Simulation summary

| compound | space group | method | width of hyperbolic range [eV] | mean interband ε2 from 800 to 2500 nm |
|---|---|---|---|---|
| tetragonal CaYB12 | P4/mmm, tetragonal | r2SCAN meta-GGA | 0.07 | 5.6 |
| rhombohedral LaNi4Ge2 | R-3m, rhombohedral | r2SCAN meta-GGA | 0.00 | 32 |
| orthorhombic CaYPd2Al4 | Amm2, orthorhombic | r2SCAN meta-GGA | 0.00 | 31 |
| monoclinic HgBiSb | P2_1/m, monoclinic | r²SCAN+rVV10 | 0.00 | 7.4 |
| tetragonal NbPd9Cu2 | P4/mmm, tetragonal | r2SCAN meta-GGA | 0.00 | 59 |
| hexagonal ErNi2Al3 | P6/mmm, hexagonal | r2SCAN meta-GGA | 0.00 | 40 |
| orthorhombic Sr6AgIn5 | Cmmm, orthorhombic | r2SCAN meta-GGA | 0.00 | 24 |
| Sr2Ni3 | Cmce | r2SCAN meta-GGA | 0.00 | 28 |
| tetragonal BaPdInSi2 | I4mm, tetragonal | r2SCAN meta-GGA | 0.00 | 55 |
| orthorhombic Mg8IrAg2 | Immm, orthorhombic | r2SCAN meta-GGA | 0.00 | 46 |
| hexagonal CaPtZn | P-62m, hexagonal | r2SCAN meta-GGA | 0.00 | 35 |
| orthorhombic Zr2Co5B4 | Fmmm, orthorhombic | r2SCAN meta-GGA | 0.00 | 34 |
| hexagonal LaPdHg | P-62m, hexagonal | r2SCAN meta-GGA | 0.00 | 36 |
| trigonal LiBaPd2Ge2 | P-3m1, trigonal | r2SCAN meta-GGA | 0.07 | 19 |
| trigonal Ta10Ge7 | P-31m, trigonal | r2SCAN meta-GGA | 0.00 | 45 |
| hexagonal Ni3N | P6_322, hexagonal | r2SCAN meta-GGA | 0.00 | 35 |